Simulation summary

[r²SCAN+rVV10] clean (100)-oriented MgO surface, surface Mg atom (bonded to 5 O, and to O of the adsorbate; 0.1 Å above the adsorbate-free surface's top heavy atom; one of 4 alike) beside intact adsorbed Ti(OiPr)4, adsorbate coverage of 0.57 per nm²: length of the shortest magnesium–oxygen bond = 2.01 angstrom, Mg-O bond length (max) = 2.24 angstrom, substrate–adsorbate bond distance d(Mg–O) = 2.19 angstrom